According to GGA-PBEsol, ordered Ta0.5Nb0.5Co2 (space group P-6m2, hexagonal) (+2% biaxial strain in the (0001) plane) (remark: doubtful) has a strain energy per atom of 11.30 meV per atom.

At the GGA-PBEsol level, a free-standing 2D crystal of Sb2Te3 (-0.8% uniaxial strain along a shortest lattice vector) shows a strain energy per atom of 0.472 meV per atom and a uniaxial membrane stress (negative in compression) of -0.481 N/m.

At the PET-OMat-S (machine-learned potential) level, InGaO3 (space group Cm, monoclinic) (-0.75% uniaxial strain along [010]) shows a strain energy per atom of 0.383 meV per atom and a uniaxial stress (tension positive) of -1.316 GPa.

According to MACE-MPA-0 (machine-learned potential), a free-standing 2D crystal of ZrS2 (+2% biaxial strain in its plane) has a strain energy per atom of 7.968 meV per atom and a mean in-plane 2D stress (positive = tensile) of 1.539 N/m.